Task: estimate the PBEsol result for the (001) surface plane of rock-salt hafnium(III) nitride (11.3 Å film).
Answer: γ$_{surf}$ 1.73 J m-2

Q: What does PBEsol give for the (11-20) surface of AuAlTe2 in R3m (4.5 Å film)?
A: The z$_{max}$ − z$_{min}$ of the slab's atomic positions is 3.432 Å.